Within DD-PBE0+SOC, Y2In2GaN5 in R-3m (on the lattice of Sc2In2GaN5) is found to have a calculated smallest direct gap of 2.787 eV.